Computed values

An O atom (bonded to 1 In, 1 Ga and 2 Zn; 2.92 Å from the defect) at an O vacancy (charge 0; the missing O was bonded to 2 In and 2 Ga; nearest metals In at 1.6 Å, Ga at 2.0 Å, Ga at 2.4 Å, In at 2.6 Å and Zn at 2.9 Å) in a-InGaZnO4 was studied in HSE06 on r2SCAN geometries (remark: such values missed their lab check; a learned potential made the glass), where its quadrupole coupling C_Q of ¹⁷O equals -1.64 MHz.